DFT results

- initially bare W(110) after adding 14.2 O per nm², one impact of a neutral 25 eV Ar atom, normal incidence, aimed 0.1 Å from the highest W atom, on a line passing 1.59 Å from an O 1.2 Å above the top and 1.61 Å from an O 1.2 Å above the top, slab at 0 K: r2SCAN molecular dynamics (remark: one trajectory, not a mean) largest depth attained by Ar along the inward normal from the uppermost host atom (negative above it) -1.60 Å, r_min(projectile–O) over the trajectory 1.93 Å, r_min(projectile–W) over the trajectory 1.66 Å, max. recoil KE of any W slab atom 5.94 eV, max. recoil KE of any O slab atom 2.25 eV
- initially bare TiN(100), after adding 8.4 Cl per nm², one impact of a neutral 25 eV Ar atom, straight down the normal, aimed 1.36 Å off the Cl atom sitting 2.2 Å above the top and 1.01 Å off the N atom sitting 0.3 Å below the top, slab at 0 K: r2SCAN molecular dynamics (remark: one trajectory, not a mean) largest depth attained by Ar along the inward normal from the uppermost host atom (negative above it) -0.90 Å, r_min(projectile–Cl) over the trajectory 1.88 Å, r_min(projectile–N) over the trajectory 2.02 Å, r_min(projectile–Ti) over the trajectory 1.79 Å, max. recoil KE of any Ti slab atom 3.96 eV, max. recoil KE of any N slab atom 1.45 eV
- hydroxylated monoclinic HfO2(-111), with 2.3 terminal OH and 2.3 bridging OH per nm², one impact of a neutral 25 eV Ar atom, incident along the normal, aimed at a point 0.1 Å from the highest Hf atom, on a line that passes 1.78 Å from O 0.7 Å below the top and 0.10 Å from Hf 1.7 Å below the top, slab at 0 K: r2SCAN molecular dynamics (remark: one trajectory, not a mean) largest depth attained by Ar along the inward normal from the uppermost host atom (negative above it) 0.21 Å, r_min(projectile–H) over the trajectory 2.26 Å, r_min(projectile–Hf) over the trajectory 1.57 Å, r_min(projectile–O) over the trajectory 2.08 Å
- Si(100)-(2×1), with one Br on each dimer atom, one impact of a neutral 50 eV Ar atom, incident at 30° from the normal, on a line that passes 1.79 Å from Br 2.1 Å above the top and 1.40 Å from Si at the top, slab at 0 K: RPBE molecular dynamics (remark: not checked against measurements; one trajectory, not a mean) largest depth attained by Ar along the inward normal from the uppermost host atom (negative above it) 0.44 Å, highest recoil energy among substrate atoms 24.55 eV